compound & symmetry & case & theory & E_vac − E_VBM [eV] \\
\hline
ScYN2 & C2/m & (010) surface, 6.6 Å film & LDA & 2.97 \\
Zn2SSe & P3m1 & (11-20) surface, 5.8 Å film & GGA-PBEsol & 6.07 \\
InI (indium monoiodide) & Cmcm & (001) surface, 14.1 Å film & GGA-PBEsol & 5.12 \\
BiSb3Se2Te4 & Cm & atomically thin sheet, 2 layers & LDA & 5.08 \\
AuScO2 & P63/mmc & (10-10) surface, 13.9 Å film & GGA-PBEsol & 5.15 \\
ZnMg3O4 & - & (100)-oriented slab, about 8 Å thick & GGA-PBE & 4.83 \\
SnTe (stannous telluride) & R-3m & atomically thin sheet, 3 layers & LDA & 4.26 \\
LiNaSb2Se4 & Cm & (010) surface, 8.6 Å film & GGA-PBEsol & 4.91 \\